| compound | symmetry | system | method | remark | result |
|---|---|---|---|---|---|
| Mg₃CaTe₈ | R3̄ | - | DFT-PBEsol | - | harmonic mean of the directional hole effective masses 0.485 m₀; mixing energy relative to MgTe₂ and CaTe₂ in the Pa3̄ structure 6.873 meV atom⁻¹ |
| Na₂KAsO₄(100) surface | I4̄2m | slab thickness = 5.7 Å | r2SCAN+D3(BJ)-ATM | - | valence band maximum below the vacuum level 6.20 eV |
| ZnCd₂S₂Se | Imm2 | - | DFT-PBEsol | - | mean atomic volume 23.9 Å³/atom |
| Al₈P₄SbAs₃ | R3m | - | DFT-PBE | doubtful: it includes the strain energy of another functional's geometry | heat of formation -0.50 eV atom⁻¹ |
| Ga₃P₂Sb | Imm2 | - | DFT-PBEsol | - | mean atomic volume 22.6 Å³/atom |
| ordered Ga₀.₅Al₀.₅N(010) surface | Pmc2₁ | slab thickness = 5.4 Å | PBE+D3(BJ) | - | electron affinity χ 3.44 eV |
| BiBaO₂Cl(100) surface | Cmcm | slab thickness = 5.8 Å | DFT-PBE | - | valence band maximum below the vacuum level 6.20 eV |
| W2S3Se | Cm | sheet, 3 layers | DFT (LDA) | doubtful | valence band maximum below the vacuum level 4.78 eV |
| MoNbN₂ | P6̄m2 | - | optB88-vdW | - | DOS within ~0.4 eV of EF 0.414 states/eV per atom |
| ordered Si₀.₃₇₅Ge₀.₆₂₅ | P4̄3m | - | DFT-r2SCAN | - | vt (polycrystal) 3.792 km s⁻¹; Debye temperature (elastic) 446.9 K |
| Heusler SnMnNi₂ | - | - | DFT-PBE | - | DOS within ~0.2 eV of EF 0.652 states/eV per atom; average vF 4.483 10⁵ m/s; spin polarisation of the electronic states near the Fermi level -26.35 %; highest spin magnetic moment among all atomic sites 3.471 μ_B |
| HfSe₂ | P3̄m1 | substitutional Sb impurity at the Se site, 1-in-18 doping, with -1% equibiaxial strain parallel to (0001) | PBE+D3(BJ) | - | lattice parameter a 3.678 Å; cell length c 6.163 Å; average of the 3 shortest interatomic distances from the doping site 2.895 Å; change in average atomic volume 0.104 % |
| NbW2 | Fmmm | - | PET-OMat-S (machine-learned potential) | - | heat of formation -0.04 eV atom⁻¹ |
| ZrCo₂Si₂ | I4/mmm | neutral vacancy on the Si sublattice, calculated in a cell of 25 atoms | DFT-PBEsol | - | average outward relaxation of the first-neighbor shell around the defect -0.142 Å; greatest distance moved by any host atom 0.187 Å |
| trigonal Se | P3₂21 | P on a lattice site, sublattice concentration 1/27 | MACE-MPA-0+D3(BJ) (machine-learned potential) | - | substitution energy 0.30 eV |
| VS₂ | P6₃/mmc | 2D sheet, layer number N = 1 | PBE+D3(BJ) | - | magnetic moment per atom 0.31 μ_B/atom |